Computed values

YZrN2 (R-3m)
functional: DFT-PBEsol
calculated density: 6.70 g/cc
energy above the convex hull of competing phases: 24 meV atom⁻¹
N(EF): 0.20 per eV per atom

CaHf7C4N4 (R3m)
functional: DFT (LDA)
atomic volume: 11.8 Å^3/atom

As2Se3 (P21/m)
functional: r²SCAN+rVV10
shear modulus μ: 20 GPa
elastic modulus: 48 GPa
observed: As2Se3 (amorphous): shear modulus = 7.1 GPa (ultrasonic sound velocity), Young's modulus = 18.5 GPa

scandium magnesium nitride Sc2MgN (P63/mmc), (10-10) slab
functional: DFT-r2SCAN
specific surface energy: 1.17 J/m^2